{"compound": "triclinic HgHCl", "space_group": "P1", "method": "PET-OMAD-S+D3(BJ) (machine-learned potential)", "lowest optical phonon at the zone centre (negative if imaginary) [cm⁻¹]": 16.76}
{"compound": "orthorhombic ordered Mg0.75Hg0.25Se", "space_group": "Cmmm", "method": "PBEsol", "lowest optical phonon at the zone centre (negative if imaginary) [cm⁻¹]": 18.44}
{"compound": "monoclinic Cs4SiCN4", "space_group": "C2/m", "method": "PET-MAD-S 1.6 (machine-learned potential)", "lowest optical phonon at the zone centre (negative if imaginary) [cm⁻¹]": 38.23}
{"compound": "NiAs-type CrTe", "space_group": "P63/mmc", "method": "r²SCAN", "lowest optical phonon at the zone centre (negative if imaginary) [cm⁻¹]": 100.3}
{"compound": "rhombohedral MgSc2C", "space_group": "R-3m", "method": "HSE12s", "lowest optical phonon at the zone centre (negative if imaginary) [cm⁻¹]": 99.19}
{"compound": "orthorhombic K2CaH3F", "space_group": "Immm", "system": "biaxial ε∥ = +1%, (001) plane", "method": "PBEsol", "lowest optical phonon at the zone centre (negative if imaginary) [cm⁻¹]": 62.36}
{"compound": "monoclinic Rb2PdAsP", "space_group": "P21/m", "method": "r²SCAN", "lowest optical phonon at the zone centre (negative if imaginary) [cm⁻¹]": 47.91}
{"compound": "trigonal Th2N2Se", "space_group": "P-3m1", "system": "+2% strain applied along the [1-100] axis", "method": "r²SCAN", "lowest optical phonon at the zone centre (negative if imaginary) [cm⁻¹]": 96.14, "mean electronic relative permittivity": 7.364, "long-wavelength refractive index (mean over directions)": 2.714}
{"compound": "monoclinic PdPtAuCu2", "space_group": "Cm", "method": "PET-OMat-S (machine-learned potential)", "lowest optical phonon at the zone centre (negative if imaginary) [cm⁻¹]": 90.02}
{"compound": "tetragonal Ba2Cd2P2O", "space_group": "I4/mmm", "system": "in the Ba2Sr2P2O lattice", "method": "r²SCAN", "lowest optical phonon at the zone centre (negative if imaginary) [cm⁻¹]": -74.11}
{"compound": "rhombohedral Li4RaSb2", "space_group": "R-3m", "system": "biaxial ε∥ = +1%, (0001) plane", "method": "r²SCAN", "lowest optical phonon at the zone centre (negative if imaginary) [cm⁻¹]": 59.72}
{"compound": "tetragonal SnGe5", "space_group": "P-4m2", "method": "r²SCAN", "lowest optical phonon at the zone centre (negative if imaginary) [cm⁻¹]": 47.26, "mean lattice thermal conductivity at 300 K [W/(m K)]": 24.50, "lattice thermal conductivity across the c axis at 300 K [W/(m K)]": 27.74, "lattice thermal conductivity along the c axis at 300 K [W/(m K)]": 18.03, "mean lattice thermal conductivity at 300 K with a single isotope of each element [W/(m K)]": 26.85}
{"compound": "trigonal In3PAsSb", "space_group": "P3m1", "method": "r²SCAN", "lowest optical phonon at the zone centre (negative if imaginary) [cm⁻¹]": 35.53, "mean lattice thermal conductivity at 300 K [W/(m K)]": 12.67, "lattice thermal conductivity across the c axis at 300 K [W/(m K)]": 13.39, "lattice thermal conductivity along the c axis at 300 K [W/(m K)]": 11.23, "mean lattice thermal conductivity at 300 K with a single isotope of each element [W/(m K)]": 12.71}
{"compound": "orthorhombic Ag3PS4", "space_group": "Pmn21", "system": "biaxial ε∥ = +1%, (100) plane", "method": "r²SCAN", "lowest optical phonon at the zone centre (negative if imaginary) [cm⁻¹]": 25.37, "mean electronic relative permittivity": 6.404, "long-wavelength refractive index (mean over directions)": 2.531}
{"compound": "YScPtPd", "space_group": "F-43m", "method": "HSE06", "lowest optical phonon at the zone centre (negative if imaginary) [cm⁻¹]": 58.01}
{"compound": "Co2PtNi", "space_group": "I4/mmm", "system": "-2% biaxial strain in the (100) plane", "method": "PET-OMat-S (machine-learned potential)", "lowest optical phonon at the zone centre (negative if imaginary) [cm⁻¹]": 162.0}
{"compound": "HfNb5Pd2", "space_group": "Immm", "system": "+2% biaxial strain in the (100) plane, other dimensions held", "method": "PBEsol", "lowest optical phonon at the zone centre (negative if imaginary) [cm⁻¹]": 53.68}
{"compound": "rhombohedral AgInSe2", "space_group": "R3m", "method": "r²SCAN", "lowest optical phonon at the zone centre (negative if imaginary) [cm⁻¹]": 29.01}
{"compound": "trigonal SnGeSi4", "space_group": "P3m1", "method": "PET-OMAD-S (machine-learned potential)", "lowest optical phonon at the zone centre (negative if imaginary) [cm⁻¹]": 34.67}
{"compound": "rhombohedral Li4SrSb2", "space_group": "R-3m", "system": "sheared by +4.5% between the [1-100] and [0001] axes", "method": "rev-vdW-DF2", "lowest optical phonon at the zone centre (negative if imaginary) [cm⁻¹]": 64.93}
{"compound": "monoclinic Sr4O2SBr2", "space_group": "C2/m", "method": "PBEsol", "lowest optical phonon at the zone centre (negative if imaginary) [cm⁻¹]": 34.01, "mean electronic relative permittivity": 3.733, "long-wavelength refractive index (mean over directions)": 1.932}
{"compound": "tetragonal WMoRu", "space_group": "P4/nmm", "method": "HSE06", "lowest optical phonon at the zone centre (negative if imaginary) [cm⁻¹]": 86.24}
{"compound": "monoclinic ordered Mg0.2Hg0.2Zn0.6S0.6Te0.4", "space_group": "Cm", "method": "PBEsol", "lowest optical phonon at the zone centre (negative if imaginary) [cm⁻¹]": 26.27}
{"compound": "tetragonal Ti4RuPd", "space_group": "P4/mmm", "system": "biaxial ε∥ = -2%, (001) plane", "method": "HISS", "lowest optical phonon at the zone centre (negative if imaginary) [cm⁻¹]": 105.6}
{"compound": "CsCl-type IrAl", "system": "biaxial ε∥ = +1.5%, (110) plane", "method": "MACE-MPA-0 (machine-learned potential)", "lowest optical phonon at the zone centre (negative if imaginary) [cm⁻¹]": 219.0}
{"compound": "orthorhombic Cu3VS2Te2", "space_group": "Cmm2", "method": "PBEsol", "lowest optical phonon at the zone centre (negative if imaginary) [cm⁻¹]": 69.40}
{"compound": "tetragonal Ti3Zn2Ga", "space_group": "P4/mmm", "method": "HISS", "lowest optical phonon at the zone centre (negative if imaginary) [cm⁻¹]": 104.1}
{"compound": "Ni3SnN", "space_group": "Pm-3m", "system": "-1.5% biaxial strain in the (111) plane", "method": "PBEsol", "lowest optical phonon at the zone centre (negative if imaginary) [cm⁻¹]": -58.38}
{"compound": "HgZn4SeTe4", "space_group": "Cm", "method": "PET-OMAD-S (machine-learned potential)", "lowest optical phonon at the zone centre (negative if imaginary) [cm⁻¹]": 23.80}
{"compound": "Ga2Al3P5", "space_group": "I-4m2", "system": "at 3 GPa", "method": "LDA", "lowest optical phonon at the zone centre (negative if imaginary) [cm⁻¹]": 85.09}
{"compound": "tetragonal AgNi2Ga", "space_group": "P4/mmm", "method": "MACE-MPA-0 (machine-learned potential)", "lowest optical phonon at the zone centre (negative if imaginary) [cm⁻¹]": 97.00}
{"compound": "tetragonal TaVSn2", "space_group": "I4mm", "system": "at a pressure of 1 GPa", "method": "r²SCAN", "lowest optical phonon at the zone centre (negative if imaginary) [cm⁻¹]": 68.23}